Simulation summary

compound; symmetry; theory; average distance from I to its 2 nearest neighbors [Å]
monoclinic NbAsI; Cm, no. 8; PBE; 2.838